Formula	Symmetry	Theory	Mean electron mass [m_e]
FrGe2F5	I4/mmm	r2SCAN+SOC	2.92